| compound | symmetry | case | method | remark | substitutional energy [eV] |
|---|---|---|---|---|---|
| orthorhombic Mo₃NbS₈ | Pmm2 | Bi atom occupying a Mo lattice site (BiMo) (site 1 of 3), substituted fraction x = 1/6 | r2SCAN+D3(BJ) | - | 5.85 |
| rhombohedral Sn₂PbAu₂Mg | R3m | Cd atom occupying a Pb lattice site (CdPb), substituted fraction x = 1/4 | PET-OMat-S (machine-learned potential) | - | -0.20 |
| orthorhombic VMoW₂S₈ | Pmm2 | Nb atom occupying a W lattice site (Nb_W) (site 2 of 2), substituted fraction x = 1/4 | LDA | doubtful: it includes the strain energy of another functional's geometry | -0.60 |
| orthorhombic antimony pentoxide (Sb₂O₅) | Cmcm | N atom occupying an O lattice site (NO) (site 3 of 3), substituted fraction x = 1/30 | PBEsol+D3(BJ) | doubtful: it includes the strain energy of another functional's geometry | 4.22 |
| hexagonal MoNbSe₂Te₂ | P6̄m2 | Ta atom occupying a Nb lattice site (TaNb), substituted fraction x = 1/4 | optB88-vdW | doubtful: it includes the strain energy of another functional's geometry | 0.10 |
| monoclinic Hf₃CN₂ | P2/m | O atom occupying a N lattice site (ON) (site 1 of 3), substituted fraction x = 1/8 | PBE | doubtful: it includes the strain energy of another functional's geometry | -1.11 |
| trigonal SnHfS₂Se₂ | P3m1 | Sb atom occupying a S lattice site (SbS) (next to 3 Hf), substituted fraction x = 1/8 | PET-OMAD-S+D3(BJ) (machine-learned potential) | - | 2.97 |
| triclinic Zr₈CN₇ | P1̄ | S atom occupying a N lattice site (SN) (site 2 of 4), substituted fraction x = 1/14 | PBEsol | doubtful: it includes the strain energy of another functional's geometry | 2.15 |
| trigonal MoSTe | P3̄m1 | As atom occupying a S lattice site (AsS), substituted fraction x = 1/8 | LDA | doubtful: it includes the strain energy of another functional's geometry | 1.60 |
| GaAlP2 | R3m | Sn substituting for P (next to 3 Al and 1 Ga), under +4.5% of biaxial strain in the (0001) plane ({111} on the underlying cubic axes), 1 in 14 | PBE | doubtful: it includes the strain energy of another functional's geometry | 2.54 |
| trigonal ZnCdSSe | P3m1 | P atom occupying a Se lattice site (PSe) (next to 1 Cd and 3 Zn), substituted fraction x = 1/8 | MACE-MPA-0+D3(BJ) (machine-learned potential) | - | 1.35 |
| rock-salt titanium nitride | Fm3̄m | Sn atom occupying a Ti lattice site (SnTi), substituted fraction x = 1/16 | LDA | doubtful: it includes the strain energy of another functional's geometry | 7.22 |
| hexagonal MoWS₂Te₂ | P6̄m2 | Br atom occupying a S lattice site (BrS), ε_biaxial = -1.6%, strain plane (0001) in the ordered-cell basis, doping level 1/8 | rVV10 | - | 1.18 |
| monoclinic SnIn₂Ag₉ | P2/m | Cu atom occupying an Ag lattice site (CuAg) (site 4 of 4), substituted fraction x = 1/18 | PET-OMAD-S (machine-learned potential) | - | 0.30 |
| orthorhombic silver indium sulfide (AgInS₂) | Fdd2 | Zn atom occupying an Ag lattice site (ZnAg), -1% biaxial strain in the (110) plane, 1/8 doping | r2SCAN | - | -0.14 |
| tetragonal Ga₂SbBi | I4̄2d | Te atom occupying a Bi lattice site (TeBi), substituted fraction x = 1/8 | r2SCAN+D4 | doubtful: it includes the strain energy of another functional's geometry | -0.24 |
| Ti3AlC2 | P63/mmc | Zr substituting for Ti (3-fold site), 1 in 24 | r2SCAN | - | 0.45 |
| hexagonal molybdenum mononitride (MoN) | P6₃/mmc | vanadium atom occupying a Mo lattice site (site 1 of 2), substituted fraction x = 1/16 | PET-OMAD-S (machine-learned potential) | - | -1.87 |
| orthorhombic Li₂PNO₂ | Cmc2₁ | Ge atom occupying a P lattice site (GeP), substituted fraction x = 1/6 | PW91 | doubtful: it includes the strain energy of another functional's geometry | 4.45 |
| orthorhombic GaMg₆Sb | Pmm2 | Bi atom occupying a Sb lattice site (BiSb), substituted fraction x = 1/4 | PBEsol | - | 0.21 |
| trigonal Zr₂HfSe₆ | P3̄m1 | Sc atom occupying a Zr lattice site (ScZr), substituted fraction x = 1/8 | PBE+D3(BJ) | - | -0.02 |
| cubic Co₄MoNb | F4̄3m | Sc atom occupying a Nb lattice site (ScNb), substituted fraction x = 1/4 | PET-OMat-S (machine-learned potential) | - | -0.13 |
| vacancy-ordered double perovskite cesium tin(IV) iodide | - | Ga atom occupying a Sn lattice site (GaSn), substituted fraction x = 1/4 | PBEsol | - | 0.67 |
| CdSiO3 | R32 | Zn substituting for Cd, 1 in 8 | AM05 | doubtful: it includes the strain energy of another functional's geometry | -1.13 |
| monoclinic Ge₃SiO₈ | C2/m | Sb atom occupying a Si lattice site (SbSi), substituted fraction x = 1/4 | PBEsol | - | 5.88 |
| rhombohedral BiFeO3 | R3c | La substituting for Fe, 1 in 6 | r2SCAN+rVV10 | doubtful: it includes the strain energy of another functional's geometry | -3.02 |
| tetragonal Ti₃C₂F | P4̄m2 | N atom occupying a C lattice site (NC), substituted fraction x = 1/8 | PET-OMat-S (machine-learned potential) | - | -2.06 |
| M'-yttrium tantalate | - | F atom occupying an O lattice site (FO) (4-fold site), substituted fraction x = 1/16 | PBE | - | 1.54 |
| Ga2Al2N3P | P3m1 | S substituting for P, 1 in 4 | PET-MAD-S 1.6 (machine-learned potential) | - | -1.03 |
| trigonal Sr₂H₃I | P3̄m1 | S atom occupying an I lattice site (SI), substituted fraction x = 1/4 | MACE-MPA-0 (machine-learned potential) | - | 0.07 |
| rhombohedral NbTi₃CN₃ | R3m | Mo atom occupying a Ti lattice site (MoTi) (site 1 of 3), substituted fraction x = 1/12 | PBEsol | - | 2.99 |
| tetragonal CZTS (Cu₂ZnSnS₄) | I4̄ | Ga atom occupying a Zn lattice site (GaZn), substituted fraction x = 1/4 | PET-MAD-S 1.6 (machine-learned potential) | - | 0.63 |